DFT results

CsTlBr3 in Pm-3m, no. 221, -1.5% strain applied along the [110] axis
functional: PBE+D4
density of states within about 0.2 eV of the Fermi energy: 0.231 states/eV per atom
E_strained − E_unstrained: 0.488 meV/atom
longitudinal stress in uniaxial tension (+) or compression (−): -0.272 GPa

Zn2Al3 in C2/m, +2% biaxial strain in the (100) plane
functional: GGA-PBEsol
density of states within about 0.2 eV of the Fermi energy: 0.356 states/eV per atom
E_strained − E_unstrained: 3.151 meV/atom
average in-plane stress (σxx + σyy)/2 (tensile > 0): 1.729 GPa

L12 Ni3Ge, under 8 GPa
functional: GGA-PBE
remark: doubtful
density of states within about 0.2 eV of the Fermi energy: 0.463 states/eV per atom

Pt3NiAl4 in R3, no. 146, +2% strain applied along the [1-100] axis
functional: GGA-PBEsol
remark: doubtful
density of states within about 0.2 eV of the Fermi energy: 0.195 states/eV per atom

MoReS2Se2 in P-6m2, no. 187, -1.6% equibiaxial strain in (0001)
functional: DFT-LDA
density of states within about 0.2 eV of the Fermi energy: 0.307 states/eV per atom

MnAs in P6_3/mmc, no. 194, from an initial WZ structure
functional: DFT-LDA
remark: not the ground state
density of states within about 0.2 eV of the Fermi energy: 0.856 states/eV per atom
spin polarization near the Fermi level: -21.28 %
largest atomic spin magnetic moment: 2.377 μ_B
ΔE relative to Pnma: 501.7 meV/atom
observed: ordered moment 3.4 μB (NiAs type, for Mn)

Ti3PtSi4 in Pm, no. 6, +1.5% equibiaxial strain in (001)
functional: GGA-PBEsol
density of states within about 0.2 eV of the Fermi energy: 0.670 states/eV per atom
E_strained − E_unstrained: 3.731 meV/atom
average in-plane stress (σxx + σyy)/2 (tensile > 0): 2.676 GPa

Fe6GeSi in P4/mmm, +2% biaxial strain in the (001) plane
functional: r²SCAN
density of states within about 0.2 eV of the Fermi energy: 0.458 states/eV per atom
spin polarization near the Fermi level: -0.90 %
largest atomic spin magnetic moment: 2.704 μ_B

NiAgIn in P3m1, no. 156, same cell size and shape as NiCuIn
functional: LAK
density of states within about 0.2 eV of the Fermi energy: 0.382 states/eV per atom

Zr2Nb3CN4 in Immm, no. 71, same cell size and shape as Ti2Nb3CN4
functional: WC
density of states within about 0.2 eV of the Fermi energy: 0.363 states/eV per atom

La2FeAlO6 in P4/mmm, no. 123
functional: GGA-PBE
density of states within about 0.2 eV of the Fermi energy: 0.257 states/eV per atom
spin polarization near the Fermi level: -57.95 %

VSn2S5Se in P3m1, no. 156, -2.4% strain along [1-100], no Poisson relaxation
functional: DFT-LDA
density of states within about 0.2 eV of the Fermi energy: 0.220 states/eV per atom
spin polarization near the Fermi level: 87.22 %
largest atomic spin magnetic moment: 1.126 μ_B

MgFeClBr3, atomically thin sheet
functional: GGA-PBEsol
density of states within about 0.2 eV of the Fermi energy: 0.669 states/eV per atom
spin polarization near the Fermi level: -100 %
largest atomic spin magnetic moment: 3.455 μ_B

IrAl in P3m1, no. 156, -1% equibiaxial strain in (0001)
functional: GGA-PBEsol
density of states within about 0.2 eV of the Fermi energy: 0.544 states/eV per atom

ordered Ge1.5Si1.5C in R3m, no. 160
functional: GGA-PBEsol
density of states within about 0.2 eV of the Fermi energy: 0.155 states/eV per atom

CaHfNi2C2 in P-4m2, no. 115, -3% equibiaxial strain in (001)
functional: AM05
density of states within about 0.2 eV of the Fermi energy: 0.392 states/eV per atom
E_strained − E_unstrained: 33.76 meV/atom
average in-plane stress (σxx + σyy)/2 (tensile > 0): -13.36 GPa

Fe5Pt3Ni2 in P4/mmm, no. 123
functional: GGA-PBE
density of states within about 0.2 eV of the Fermi energy: 0.672 states/eV per atom
spin polarization near the Fermi level: -49.85 %
largest atomic spin magnetic moment: 2.898 μ_B

CoPtPd2Si4 in Pm, no. 6, +0.75% strain applied along the [001] axis
functional: GGA-PBE
density of states within about 0.2 eV of the Fermi energy: 0.271 states/eV per atom
E_strained − E_unstrained: 0.421 meV/atom
longitudinal stress in uniaxial tension (+) or compression (−): 1.240 GPa

MoAg in P4/mmm, no. 123, ε_biax = +2.4% in the (001) plane, all other strains zero
functional: AM05
density of states within about 0.2 eV of the Fermi energy: 0.751 states/eV per atom
⟨vF⟩: 5.615 10⁵ m/s
average in-plane stress (σxx + σyy)/2 (tensile > 0): 10.74 GPa

Si2C3 in R3m
functional: DFT-LDA
density of states within about 0.2 eV of the Fermi energy: 0.095 states/eV per atom

HfTaSi4 in Amm2
functional: GGA-PBEsol
density of states within about 0.2 eV of the Fermi energy: 0.441 states/eV per atom

InNbS4 in P-6m2, no. 187
functional: r2SCAN+rVV10
density of states within about 0.2 eV of the Fermi energy: 0.922 states/eV per atom

NbN in Fm-3m, no. 225, under 8 GPa
functional: GGA-PBE
density of states within about 0.2 eV of the Fermi energy: 0.445 states/eV per atom
⟨vF⟩: 8.633 10⁵ m/s

rock salt TiN, -1% equibiaxial strain in (110)
functional: LDA (VWN)
density of states within about 0.2 eV of the Fermi energy: 0.399 states/eV per atom
⟨vF⟩: 7.324 10⁵ m/s